Q: What does rigid-ion Morse (force field) give for Ti2ZrAl4O12 in R-3, no. 148 (-3% uniaxial strain along [11-20])?
A: The volume is 9.6 Å³ per atom.

Task: estimate the HSE06 result for Cu6SnMoS8 in F-43m.
Answer: volume 20.1 Å³ per atom